Calculated properties

r2SCAN gives Pm₆ZnSi₂S₁₄ (space group #143) a mean Bader charge (Pm) of 1.98 e, a mean Bader charge (Zn) of 0.98 e, a mean Bader charge (Si) of 2.72 e and a mean Bader charge (S) of -1.31 e. r2SCAN gives ordered Ba₀.₅Sr₀.₅CuSn₂ (space group #38) a mean interband ε2 from 800 to 2500 nm of 19. r2SCAN predicts that Fe₂Ge (space group #189) has a resistivity times mean free path along worst axis of 28.1 ×10⁻¹⁶ Ω m² and a spin polarisation of current of 74 %. r2SCAN+rVV10 gives RbLi₂(NH₂)₃ (space group #63) a field gradient Vzz (Rb) of -0.50 ×10²¹ V/m², a field gradient's asymmetry (Rb) of 0.23, a quadrupole coupling size (Rb) of 1.61 MHz, a highest NQR line (Rb) of 0.813 MHz, a field gradient Vzz (Li) of 0.22 ×10²¹ V/m² and a field gradient's asymmetry (Li) of 0.41.